First-principles data

With optB88-vdW//rev-vdW-DF2, we obtain for O2 adsorbed on Ru(0001) precovered with 1.3 hfac per nm² (1.59 nm² cell, hfac: hexafluoroacetylacetonate) (remark: the same calculation in rev-vdW-DF2 missed its lab check on clean surfaces; an adsorbed state may be short-lived; it may split as it lands) an Ead (negative = bound) of -2.27 eV.